Calculated properties

The (021) surface of TiTaN3 (space group Cmcm) was studied in PBEsol, where its surface energy equals 1.48 J/m². The (132) surface of Zn2SnGeAs4 (space group I-4) was studied in r²SCAN, where its surface energy equals 0.80 J/m². Within r²SCAN, the (103) surface of Li12Mg5Zn4S15 (space group Imm2) (remark: may be polar) is found to have a surface energy of 0.62 J/m². Within r2SCAN+U+rVV10, the (101) surface of CuCrO4 (space group P2_1) (remark: perhaps lowered by a distortion) is found to have a surface energy of 0.45 J/m². Within r2SCAN+rVV10, the (11-1) surface of Ru2GaP (space group P2_1) is found to have a surface energy of 2.16 J/m². Within r²SCAN, the (100) surface of Fe8Ga (space group C2/m) is found to have a surface energy of 2.33 J/m². Within r²SCAN, the (100) surface of RbNbO3 (space group P4mm) is found to have a surface energy of 0.77 J/m². Within r²SCAN, the (001) surface of K3Sc8S12 (space group P2/m) is found to have a surface energy of 0.25 J/m². Within r2SCAN+rVV10, the (100) surface of Sn2Se3 (space group C2/m) is found to have a surface energy of 0.17 J/m². Within r²SCAN, the (100) surface of LaNi2SbP (space group P4/nmm) (no spin) is found to have a surface energy of 1.03 J/m². Within r²SCAN, the (311) surface of TiCoGe (space group F-43m) is found to have a surface energy of 1.84 J/m². The (510) surface of TiOI2 (space group Cmc2_1) was studied in r²SCAN (remark: perhaps lowered by a distortion), where its surface energy equals 0.01 J/m². Within r²SCAN, the (001) surface of ThCN (space group C2/m) is found to have a surface energy of 1.44 J/m². Within r2SCAN+rVV10, the (01-12) surface of CdTe3 (space group P-3m1) (remark: perhaps lowered by a distortion) is found to have a surface energy of 0.08 J/m². Within r2SCAN+rVV10, the (010) surface of LiGdHg10Se4S8 (space group P1) is found to have a surface energy of 0.33 J/m². The (111) surface of NiPt5GaAl (space group P4/mmm) was studied in r²SCAN, where its surface energy equals 1.87 J/m².